Calculated properties

rev-vdW-DF2 predicts that a 2-atom Pt cluster on bare Ge(100), with buckled dimers (p(2×2)) (lowest form found, including any reaction with the surface) (remark: the same calculation in r2SCAN+rVV10 missed its lab check; may include a change of the surface itself; it reacts with the surface, and a lower structure may well be missing) has an energy per atom relative to the bulk metal of 0.09 eV.

HSE06-D3(BJ)//r2SCAN+rVV10 predicts that the reaction AsH3(g) → AsH2* + H* (dissociative adsorption; AsH2 goes to the Ga atom and H to the Ge atom) at the two atoms of one dimer (bare Ge and bare Ga) on clean Ge(001)-2×1 (2.56 nm² cell) (remark: r2SCAN+rVV10 missed its lab check on barriers; a higher saddle may lie on the way; the adsorbed state is at another site) has an activation barrier (from the adsorbed state) of 0.86 eV.

a collision-limit estimate on r2SCAN-D4//PBE0-D3(BJ) with Lindemann falloff predicts that the gas-phase reaction Ni(CO)4 → Ni(CO)3 + CO (remark: not checked against measurements) has a log10 of an upper bound on the rate constant in s⁻¹ (300 °C, in 100 Pa of N2) of 3.6.

r²SCAN predicts that the jump of one solute Re atom into a neighboring Mo vacancy in Mo [Im-3m] (2.73 Å jump with fractional vector 0.5, 0.5, 0.5) (remark: not checked against measurements) has an energy barrier of 1.60 eV.

vdW-DF2 predicts that EtNH2 adsorbed on bare W(110) (coverage 0.88 per nm², intact) (remark: the same calculation in r2SCAN+rVV10 missed its lab check) has an adsorption energy (negative if bound) of -1.11 eV.

rev-vdW-DF2 on r2SCAN+rVV10 geometries predicts that In single atom on pristine 1T-phase PtSe2 monolayer, free-standing (remark: not checked against measurements; a trap on the path costs more to leave) has a barrier to pass through the sheet from where it lands of 2.00 eV.

r2SCAN+rVV10 predicts that monoclinic HfO2, space group P21/c, doped with magnesium (3.12% of cation sites) and containing 1.56% compensating oxygen vacancies (clamped to the polar phase's (111) plane at +2% biaxial strain, in its own lowest orientation, one quasi-random Hf31MgO63 cell) has an effective coordination number of Mg of 5.8, a mean bond length of Mg of 2.111 Å, an effective coordination number of Hf of 6.6, a mean bond length of Hf of 2.121 Å, an effective coordination number of O of 3.4 and a mean bond length of O of 2.119 Å.

harmonic transition-state theory on r2SCAN+rVV10//rev-vdW-DF2 predicts that SiCl2F2* decomposition to SiCl2F* + F* on the Si termination of C49-TiSi2(021) in the a < c < b cell setting (remark: the same calculation in rev-vdW-DF2 missed its lab check on barriers) has a log10 of the forward rate constant in s⁻¹ (200 °C) of 2.8, a log10 of the forward rate constant in s⁻¹ (300 °C) of 4.4, a log10 of the forward rate constant in s⁻¹ (400 °C) of 5.6, a log10 of the backward rate constant in s⁻¹ (300 °C, per site at unit coverages) of -0.5 and a log10 of the reaction probability per collision from the gas (300 °C) of -9.3.

transition-state theory on ωB97M-V//r2SCAN+rVV10 predicts that the reaction RuCp2 → Ru(C5H5)* + C5H5* (RuCp2 = bis(cyclopentadienyl)ruthenium) on amorphous HfO2 with 6.7 OH per nm² (1.19 nm² cell, gas at 10 Pa) (remark: r2SCAN+rVV10 missed its lab check on sticking probabilities; a higher saddle may lie on the way; a lower path may exist; crowded by its periodic images; one patch of a glass that a learned potential made; the saddle covers only part of the step; the saddle may be that of another motion; with estimated vibrations) has a log10 of the rate constant of the reaction from the adsorbed state in s⁻¹ (250 °C) of -15.6.

HSE06-D3//r2SCAN+rVV10 gives BF3 adsorbed on a β-Si3N4(0001) surface terminated with 6.0 OH nm⁻² and 6.0 NH nm⁻² (coverage 0.67 per nm², intact) (remark: not checked against measurements; the surface is metastable, as it has a lower form; a bond of the surface opens) an adsorption energy (negative if bound) of -0.76 eV.

r2SCAN+rVV10 predicts that a free-standing (101) film of 6 cation layers cut from tetragonal (P42/nmc) ZrO2 (indexed on a 3.6 × 3.6 × 5.2 Å cell, 1×2 cell, bare) (remark: this method missed its lab check) has a change from the bulk in the spacing between cation layers 1 and 2 (counted from the surface, mean of both faces) of -1.4 %, a change from the bulk in the spacing between cation layers 2 and 3 (counted from the surface, mean of both faces) of -0.2 % and a change from the bulk in the spacing between cation layers 3 and 4 (counted from the surface, mean of both faces) of -0.2 %.

LDA gives polar orthorhombic (Pca21) Hf0.5Zr0.5O2 with Ca on 3.12% of the cation sites and compensating vacancies on 1.56% of the O sites ((111) film at -3% biaxial strain, one quasi-random Zr16Hf15CaO63 cell, uniform polarization reversal with oxygen crossing the cation planes, through Pbcm) (remark: the same calculation in r2SCAN+rVV10 missed its lab check; real films switch at far lower fields) an intrinsic coercive field from the path's steepest slope (forward) of 15.7 MV/cm and an intrinsic coercive field from the path's steepest slope (backward) of 18.1 MV/cm.

LAK on r2SCAN geometries gives a Ga atom (bonded to 4 O at 1.85 to 1.90 Å) in amorphous phase of In-Ga-Zn-O with 1:3:6 cation stoichiometry (defect-free, quenched sample 4) (remark: such values missed their lab check; a learned potential made the glass) a quadrupole coupling C_Q of ⁷¹Ga of 22.7 MHz.

HSE06-D3(BJ)//r2SCAN+rVV10 predicts that the reaction O-H* + (O)2SiCl2* → (O)3SiCl* + HCl (later ligand exchange; following O-H* + SiCl4 → O-SiCl3* + HCl and then O-H* + O-SiCl3* → (O)2SiCl2* + HCl; the grafted Si is bonded to two O of the surface) on amorphous SiO2 with an areal OH density of 4.1 groups/nm² (1.45 nm² cell) (remark: r2SCAN+rVV10 missed its lab check on barriers; a higher saddle may lie on the way; may be largely strain; one patch of a glass that a learned potential made) has an activation barrier of 2.05 eV and a reverse barrier (from the adsorbed products) of 1.21 eV.

r2SCAN+rVV10//rev-vdW-DF2 gives the reaction Al(C2H5)2Cl* → Al(C2H5)Cl* + C2H5* on Al/Rh-terminated RhAl(110) (remark: the same calculation in rev-vdW-DF2 missed its lab check) an activation barrier from the adsorbed reactant of 0.29 eV and an energy of the transition state relative to the gas-phase reactant of -1.77 eV.

ωB97X-D3(BJ) gives gaseous MoCl4(OEt)⁻ (triplet, anion of: tetrachloro(ethoxo)molybdenum) a Hirshfeld charge on the Mo atom of 0.57 e, a least positive Hirshfeld charge on one Cl atom of -0.40 e, a most positive Hirshfeld charge on one Cl atom of -0.28 e, a Hirshfeld charge on the ethoxo ligand of -0.24 e, a Hirshfeld spin population on the Mo atom of 1.64 and a lowest Hirshfeld spin population on one Cl atom of 0.05.

optB88-vdW//rev-vdW-DF2 predicts that CCHCHCHCCH2CH2CO/Rh(111) (remark: the same calculation in rev-vdW-DF2 missed its lab check) has a formation energy (against CH4(g), H2O(g) and H2(g)) of 6.98 eV.

rev-vdW-DF2//PBE0-D3(BJ) predicts that the gas-phase reaction CH3CH2NHCH3 → CH3CH2NH + CH3 (remark: not checked against measurements) has a reaction enthalpy at 298 K of 336.1 kJ/mol.

r2SCAN molecular dynamics gives the recoil ejection of TiO from the surface of (100) surface of TiN, initially bare, with 1.4 oxygen atoms added per square nanometer (kick along the outward normal to the group TiO as a whole, which has 5 Ti-N bonds to the surface and whose Ti lies 1.66 Å below the highest atom, 0.71 nm² cell at 0 K, one trajectory after a recoil of 7.891 eV) a rise of the TiO (at 167.54 fs) of 3.50 Å.

r2SCAN+rVV10 predicts that an SnS-type monolayer of GeS (relaxed from a polar start) (remark: not checked against measurements) has a lattice constant along the armchair axis of 4.596 Å, a lattice constant along the zigzag axis of 3.535 Å, a thickness between its outer atomic planes of 2.60 Å, a polar displacement of the metals along the armchair axis of 0.688 Å, an in-plane 2D polarization of 548 pC/m and an effective charge of a metal atom over its polar displacement of 4.0 e.

B3LYP-D4/C-PCM gives the third intermediate in the aqueous cleavage of the In-P bond of In(OH)2(H2O)-PH2 (a cluster model of InP) by acetic acid (3 further explicit waters, etchant at 1 mol/L, a path on which the metal first binds the new group; at this point: with the bond whole and a new group other than water on the metal) a In-P distance (bond to the leaving group) of 2.732 Å.

HSE06 ΔSCF on r2SCAN+rVV10 geometries gives an F atom (bonded to Hf; accepting an H bond from O; one of 3 alike) of intact adsorbed HfF4 on 4H-SiC(0001), with one OH on each top Si atom (coverage 1.02 per nm²) (remark: its lab check passed, but had no case like this; an idealized termination) a core-level F 1s binding energy (from the vacuum level of the adsorbate-free surface, calibrated to one measured line) of 689.12 eV.

CCSD(T)//ωB97X-D3(BJ) predicts that the gas-phase dissociative ionization e⁻ + SeMe(SMe) → SeMe + SMe⁺ + 2 e⁻ (remark: not checked against measurements) has a thermochemical threshold energy at 0 K of 11.59 eV.

HSE06-D3(BJ)//r2SCAN+rVV10 predicts that the ligand transfer F* + Hacac → acac* + HF, which hands acac to a top Hf atom (originally bonded to 6 F) on HfF4 (100) (1.52 nm² cell) (remark: not checked against measurements) has an adsorption energy before reaction (negative if bound) of -1.89 eV, a reaction energy (from the separated reactants to the separated products) of -1.14 eV, a reaction energy (from the separated reactants to the adsorbed products, before desorption) of -1.46 eV, a desorption energy of the gaseous product of 0.32 eV and a reaction energy (from the separated reactants to the separated products, in the surface's lowest form found) of -1.23 eV.

PBE0-D3(BJ)//ωB97X-D3(BJ) predicts that the gas-phase ion-pair formation e⁻ + AlHPh → AlH⁺ + Ph⁻ + e⁻ (remark: not checked against measurements) has a thermochemical threshold energy at 0 K of 9.70 eV.

r2SCAN+rVV10 predicts that zinc blende AlN co-doped with 8.33% Mg and 8.33% Zr on the cation sites (stress-free, one quasi-random Al40Mg4Zr4N48 cell) has a mean Bader charge of Al of 2.49 e, a mean Bader charge of Zr of 2.26 e, a mean Bader charge of Mg of 1.69 e and a mean Bader charge of N of -2.40 e.

ωB97M(2)//PBE0-D3(BJ) gives the gas-phase reaction AsH2 → AsH + H a bond dissociation enthalpy at 298 K of 291.0 kJ/mol.

ωB97M-V//ωB97X-D3(BJ) predicts that the gas-phase dissociative electron attachment e⁻ + NEt3 → CH3CHN(CH2CH3)2 + H⁻ (parent molecule: triethylamine) (remark: not checked against measurements) has a thermochemical threshold energy at 0 K of 3.02 eV.

HSE06 (partly with r2SCAN force constants) + T-matrix and Boltzmann transport gives La replacing In in GaInZnO4 [R3m, No. 160] (ordered model, neutral, 1e20 defects/cm³, averaged over directions) (remark: the same calculation in r2SCAN missed its lab check; the real, disordered material conducts heat much less well) a lattice thermal conductivity at 300 K (free paths limited by boundaries to 20 nm) of 5.46 W/(m K), a lattice thermal conductivity at 300 K (free paths limited by boundaries to 100 nm) of 9.47 W/(m K) and a lattice thermal conductivity at 300 K (free paths limited by boundaries to 1000 nm) of 15.7 W/(m K).

B2GP-PLYP-D3(BJ)//ωB97X-D3(BJ) predicts that the gas-phase dissociative ionization e⁻ + SeO3 → SeO2⁺ + O + 2 e⁻ (remark: not checked against measurements) has a thermochemical threshold energy at 0 K of 13.75 eV.

harmonic transition-state theory on rev-vdW-DF2 predicts that splitting of chemisorbed AlHCl2 into adsorbed AlHCl and a chlorine adatom on Al-terminated Al3Ta(110) (remark: this method missed its lab check on barriers) has a log10 of the forward rate constant in s⁻¹ (200 °C) of 7.1, a log10 of the forward rate constant in s⁻¹ (300 °C) of 8.1, a log10 of the forward rate constant in s⁻¹ (400 °C) of 8.8, a log10 of the backward rate constant in s⁻¹ (300 °C, per site at unit coverages) of 12.6 and a log10 of the reaction probability per collision from the gas (300 °C) of 0.0.

ωB97M-V/C-PCM//B3LYP-D4 predicts that the aqueous cleavage of the Si-N bond of SiF2-NH in the ring SiF2NH(SiH2NH)2 (a cluster model of silicon nitride) by water (3 further explicit waters, in pure water, associative path) (remark: this method missed its lab check) has a Gibbs energy of the reactant complex relative to the separated reactants (25 °C) of 33.1 kJ/mol, a Gibbs energy of the first transition state relative to the separated reactants (Si-O forms, 25 °C) of 53.3 kJ/mol, a Gibbs energy of the first intermediate relative to the separated reactants (adduct, 25 °C) of 48.3 kJ/mol, a Gibbs energy of the second transition state relative to the separated reactants (H transfer, 25 °C) of 64.3 kJ/mol, a Gibbs energy of the second intermediate relative to the separated reactants (adduct, 25 °C) of 30.7 kJ/mol and a Gibbs energy of the third transition state relative to the separated reactants (2 H transfers, 25 °C) of 62.2 kJ/mol.